{"compound": "Ta5Mo4", "space_group": "I4/mmm", "system": "(110) surface, 13.6 Å film", "method": "r2SCAN+SOC", "work function [eV]": 4.77}